We ran DFT-r2SCAN on phosphorus incorporated on the arsenic sublattice (PAs) (4-fold site) in LaCoNiAs2 (Cmme) (1 out of 12) and found that its a-axis length is 5.948 Å, its b lattice parameter is 5.957 Å, its unit cell dimension c is 9.387 Å, its average nearest-neighbor distance at the 4-coordinate dopant site is 2.269 Å and its relative variation of the volume per atom is -0.775 %. We ran DFT-r2SCAN on Ba2SrIn2P4 (C2/m) and found that its E_form is -0.99 eV atom⁻¹. We ran DFT (LDA) on a nanosheet of HfSn3S4Se4 (Cm) (2-layer stack) (remark: doubtful) and found that its electron affinity χ is 6.06 eV. When Rb3HCl2 (P-3m1) is calculated with DFT-PBEsol, the εs is 6.3.